Task: estimate the r²SCAN+rVV10 result for Ca<sub>2</sub>Cs<sub>3</sub>Cl<sub>7</sub> (I4/mmm, No. 139).
Answer: bulk modulus 24 GPa

Task: estimate the r²SCAN+U result for La15Cu16AlO48 (R3).
Answer: energy of formation -2.22 eV/atom

Q: What does G0W0@r²SCAN (with r²SCAN's spin-orbit coupling added) give for BiSbS3 (Pnma)?
A: The calculated least direct gap by G0W0 with spin-orbit coupling is 1.66 eV and the calculated excess of the least direct gap over the band gap by G0W0 with spin-orbit coupling is 0.00 eV.

Task: estimate the RPA on RPBE's orbitals, for r²SCAN+rVV10's lowest face result for Sc3HgN (Pm-3m).
Answer: surface energy by the RPA 1.73 J/m²

Q: What does DFT (r2SCAN) give for Sr2PaO4 (Pbam)?
A: The density is 6.74 g/cm³, the energy above competing phases is -9 meV/atom and the cohesive energy is 6.44 eV/atom.

Task: estimate the DFT (r2SCAN) result for Rh<sub>3</sub>Si<sub>4</sub> (Pnma, No. 62).
Answer: shear modulus 100 GPa and Young's modulus 257 GPa

Q: What does r²SCAN+rVV10 give for Zn<sub>4</sub>TeSe<sub>3</sub> (R3m, No. 160)?
A: The energy of formation is -0.73 eV/atom.

Q: What does DFT (r2SCAN) give for BeV<sub>20</sub>Si<sub>4</sub>C<sub>7</sub> (Cmm2, No. 35)?
A: The net moment is 0.00 μB/atom.

Task: estimate the DFT (r2SCAN) result for La3B2N5 (P21/c).
Answer: density 6.16 g/cm³, energy above competing phases -15 meV/atom and cohesive energy 6.39 eV/atom
In experiments on La3B2N5 (monoclinic), the density is 6.162 g/cm³ (X-ray density).

Task: estimate the DFT (r2SCAN) result for a (111) slab of Ga<sub>3</sub>Zr<sub>5</sub> (I4/mcm, No. 140).
Answer: surface energy 1.82 J/m2

Task: estimate the DFT (r2SCAN) result for Ti<sub>2</sub>LuNaO<sub>6</sub> (Pmn2<sub>1</sub>, No. 31).
Answer: depth of the self-trapped hole's level 1.56 eV and hole self-trapping energy 0.63 eV

Task: estimate the DFT (r2SCAN) result for DyNiGa5 (P4/mmm) (remark: 4f moments left out).
Answer: net moment 0.00 μB/atom

Q: What does DFT (r2SCAN) give for olivine NiLiAsO<sub>4</sub>?
A: The energy of formation is -1.60 eV/atom.

Task: estimate the DFT (r2SCAN) result for Pd4Cu5Si (P-1).
Answer: net moment 0.00 μB/atom

Task: estimate the DFT (r2SCAN) result for Zn<sub>4</sub>Ba<sub>3</sub> (Cmcm, No. 63).
Answer: net moment 0.00 μB/atom

Task: estimate the the study of a defect (r²SCAN, against HSE06's band edges) result for Na in an interstitial position in minium (Pb<sub>3</sub>O<sub>4</sub>).
Answer: defect's formation energy in mid-gap, under the growth that favours it 1.07 eV and interstitial's formation energy in mid-gap, from its element -1.49 eV

Q: What does DFT (r2SCAN) give for the (0001) surface of CuInAl4S8 (R3m) (remark: may be polar)?
A: The surface energy is 0.62 J/m2.

Task: estimate the r²SCAN+rVV10 result for a neutral Ag vacancy in Ag2CdSnTeSe3 (Cm).
Answer: change of the net moment by a vacancy 0.00 μB

Task: estimate the HSE06, of the electrons alone, at long wavelengths result for M-TaYO<sub>4</sub>.
Answer: refractive index 2.018 and birefringence 0.116

Task: estimate the hybrid DFT (HSE06) result for PtK<sub>2</sub>Se<sub>2</sub> (Immm, No. 71).
Answer: calculated least direct gap 2.63 eV

Q: What does r²SCAN+rVV10 give for a (100) slab of Zn<sub>3</sub>IrBa (Imma, No. 74)?
A: The work function is 3.40 eV.

Task: estimate the r²SCAN+rVV10 result for a (211) slab of pyrochlore Hg<sub>2</sub>Sb<sub>2</sub>O<sub>7</sub>.
Answer: ionization energy 6.76 eV

Q: What does DFT (r2SCAN) give for a (42-3) slab of Au<sub>5</sub>Ba<sub>8</sub> (C2/m, No. 12)?
A: The surface energy is 0.36 J/m2.

Task: estimate the DFT (r2SCAN) result for ZnZr<sub>2</sub>N (P6<sub>3</sub>/mmc, No. 194) (slab: large) (remark: −1.57 eV on another face).
Answer: adsorption energy of H by r2SCAN -1.05 eV

Task: estimate the r²SCANh result for W<sub>8</sub>HgMg<sub>15</sub>O<sub>40</sub> (Cm, No. 8).
Answer: calculated band gap with spin-orbit coupling 3.34 eV, density 5.73 g/cm³ and energy above competing phases 91 meV/atom

Q: What does DFT (r2SCAN) give for a (001) slab of Zr<sub>3</sub>AsTe<sub>3</sub> (P2<sub>1</sub>/m, No. 11)?
A: The surface energy is 0.24 J/m2.

Task: estimate the DFT (PBEsol) result for a (001) slab of ZrHf<sub>4</sub>N<sub>5</sub> (I4/m, No. 87).
Answer: surface energy 1.68 J/m2

Q: What does hybrid DFT (HSE06) give for ZnAg<sub>3</sub>F<sub>6</sub> (P2<sub>1</sub>/c, No. 14)?
A: The calculated least direct gap is 1.63 eV.

Q: What does hybrid DFT (HSE06) give for SOF<sub>2</sub> (P2<sub>1</sub>/c, No. 14)?
A: The calculated band gap is 6.91 eV.

Q: What does r²SCANh give for Al<sub>24</sub>In<sub>7</sub>ScP<sub>32</sub> (P-43m, No. 215)?
A: The volume is 21.6 Å³/atom.

Q: What does hybrid DFT (HSE06) give for GdS<sub>2</sub>H (R-3m, No. 166)?
A: The calculated least direct gap is 3.72 eV.

Task: estimate the DFT (r2SCAN) result for B in an interstitial position in Zr<sub>3</sub>C<sub>2</sub>N (P-3m1, No. 164).
Answer: binding energy of one added B atom -3.19 eV, volume that one added B atom takes up 6.9 Å³ and change of the cell's net moment with one B atom added 0.00 μB